trigonal Rh-Pd compound Rh2Pd [P-3m1] by DFT (r2SCAN) => free-carrier plasma energy without interband screening 7.65 eV, lowest principal unscreened plasma frequency 7.03 eV, position of the lowest plasmon resonance 8.58 eV, plasmonic quality factor −ε1/ε2 at 633 nm 1.2, total solar absorptance of an opaque surface 17 %, light transmittance τv of a 10 nm layer 13 %
orthorhombic Cs2Ag2PaTe4 (cesium silver protactinium telluride) [C222] by hybrid DFT (HSE06) => calculated lowest direct bandgap 2.43 eV